Within r2SCAN+rVV10, a surface Si atom (bonded to 4 Ni and Si, and to O of the adsorbate; 0.1 Å above the adsorbate-free surface's top heavy atom) beside reacted AlMe2(OiPr) (split into C4H10AlO (on Ni and Si) and CH3 (on Si)) on clean NiSi(010) (Pnma setting, b the shortest axis) (coverage 0.44 per nm²) (remark: the thin slab distorts; the surface is metastable, as it has a lower form; other products may be lower) is found to have a length of the shortest silicon–nickel bond of 2.25 angstrom, a Si-Ni bond length (max) of 2.38 angstrom, a Si–Si bond length of 2.48 angstrom and a length of the Si-O bond to the adsorbed species of 1.76 angstrom.